uncovered (110) face of tantalum, surface Ta atom (bonded to H and 10 Ta, and to 2 C of the adsorbate; 0.1 Å above the adsorbate-free surface's top heavy atom) beside intact adsorbed acetylacetone (enol), coverage = 0.81/nm2 | PBEsol ΔSCF on r2SCAN+rVV10 geometries (remark: its lab check passed, but had no case like this) | core-level Ta 4f7/2 binding energy (from the Fermi level, calibrated to one measured line): 22.13 eV | core-level Ta 4f7/2 binding-energy shift (relative to the substrate's own line): 0.56 eV